Formula; Symmetry; Case; Functional; Remark; E_form [eV per atom]
IrPd3; Pm-3m; -; PET-OMat-S (machine-learned potential); -; 0.13
Y6ScInN8; #10; -; HSE06; -; -1.64
MoSn3S5Se3; #8; -; r²SCAN; -; -0.43
YSiGe; #194; -; LDA; doubtful: it includes the strain energy of another functional's geometry; -0.53
Pb2SnZnTe4; #6; -; WC; doubtful: it includes the strain energy of another functional's geometry; -0.20
Cs2TlScCl6; #123; -; r²SCAN; -; -2.00
AuHg5; #11; -; PBEsol; -; 0.01
MgGa2SiO6; #187; -; MACE-MPA-0 (machine-learned potential); doubtful: it includes the strain energy of another functional's geometry; -2.09
CdRuNi2C; #123; -; HSE06; -; 0.00
ZrGeO4; #141; -; MACE-MPA-0 (machine-learned potential); -; -2.67
TaCo3Si5; #119; -; SCAN+rVV10; -; -0.43
CeCu2P2; I4/mmm; -; PET-OMat-S (machine-learned potential); -; -0.73
In2AgAu3Sn3; P3m1; -; vdW-DF-C09; -; -0.09
Ca2CuF8; #12; -; PBEsol; -; -2.59
C10H6Br2AgI4N2; #2; -; r²SCAN; doubtful: it includes the strain energy of another functional's geometry; -0.01
HfV2SnS8; #10; -; BEEF-vdW; doubtful: it relaxed to a cell whose proportions differ from the given one's by over 8%; -0.88
MgCdSi2As4; #82; -; PBEsol+D3(BJ); doubtful: it includes the strain energy of another functional's geometry; -0.14
IrSn; #63; -; MS-B86bl; doubtful: it includes the strain energy of another functional's geometry; -0.21
In5PBi2Sb2; #119; -; MACE-MPA-0 (machine-learned potential); -; -0.06
NbRu; #129; -; RPA@r2SCAN; -; -0.09
PbAg2SnS4; #74; -; PBEsol; -; -0.29
Ni2N; #136; -; RPA@r2SCAN; -; 0.30
Sc6AlGaN8; #5; -; PBEsol; -; -1.70
C9H7P3; #2; -; rVV10; -; 0.20
Ca2LaIn9; #139; I4/mmm ordering, 56% unlike pairs; PBEsol; -; -0.41
ZrPdSi; P63mc; -; rSCAN; doubtful: it includes the strain energy of another functional's geometry; -0.91
LaNiAl; #12; -; MACE-MPA-0 (machine-learned potential); -; -0.53
CuInNiSn2; #156; -; r²SCAN; -; 0.05
NbMo3Se7Te; P3m1; -; LDA; doubtful: it includes the strain energy of another functional's geometry; -0.69
AuPAs; P213; -; r²SCAN; -; 0.02
BiSbO2Se; #65; -; MACE-MPA-0 (machine-learned potential); -; -1.04
HgZn3Se3Te; #44; -; PBEsol; -; -0.47